{"formula": "Br4 In2 K1 Rb1", "sg": "P2/m", "xc": "r2SCAN+rVV10 shifted to the HSE06 gap", "photon energy at which the direct absorption coefficient reaches 1 μm⁻¹ [eV]": 3.61, "computed optical absorption onset relative to Eg [eV]": 0.34, "photon energy at which the direct absorption coefficient reaches 10 μm⁻¹ [eV]": 4.09, "589 nm absorption coefficient due to k-conserving transitions [per μm]": 0.00, "limiting efficiency of a 0.5-micrometre-thick solar cell based on the direct absorption spectrum [%]": 1.2}
{"formula": "Ba1 Pt1 Zn2", "sg": "Cmcm", "xc": "r2SCAN meta-GGA", "450 nm reflectance [%]": 43, "550 nm reflectance [%]": 56, "633 nm reflectance [%]": 61, "650 nm reflectance [%]": 60}
{"formula": "NiCu2", "sg": "Cmcm", "xc": "r2SCAN meta-GGA", "ρ × λ (worst axis) [×10⁻¹⁶ Ω m²]": 16.7}
{"formula": "Cu1 Fe1 O7 V2", "sg": "C2", "xc": "r2SCAN+U", "Pugh ratio (K/G)": 3.01, "longitudinal speed of sound [km/s]": 6.25, "transverse wave speed cT [km/s]": 3.00, "average sound velocity [km/s]": 3.37, "Debye temperature [K]": 438, "glass limit of κ_lat [W/m-K]": 1.3}